First-principles data

non-crystalline SiO$_{2}$ with 4.1 surface OH groups per square nanometer, (cyclopentadienyl)indium adsorbed on a full inhibitor layer of (dimethylamino)trimethylsilane (bound by SiMe3(NMe2) + H* → SiC3H9* + C2H7N; 2.8 per nm²), less one molecule per cell,, 10 Pa gas pressure, 1.45 nm² cell by transition-state theory on rev-vdW-DF2//r2SCAN+rVV10 (remark: not checked against measurements; one patch of a glass that a learned potential made; the slab has a lower form; with estimated vibrations) => log10 of the equilibrium fractional coverage by the intact molecule, ignoring reactions (250 °C) -7.7